At the level of a mean-field microkinetic model on RPBE//rev-vdW-DF2 (worse than guessing on published processes), thermal ALD of Cu on Cu(111) from [Cu(iPr-amd)]2, then H2O (doses: 10 Pa for 2 s then 100 Pa for 10 s, with 5 s purges, iPr-amd: N,N'-diisopropylacetamidinate) (remark: this model missed its lab check; the precursor already loosens a ligand as it lands; the model has no sink for the precursor's carbon, so any that stays limits growth; no growth of Cu, with solid C favoured; that may be false, as this functional puts deposition too far uphill) shows a net areal density of Cu atoms added per cycle at 400 °C of 0.00 atoms/nm².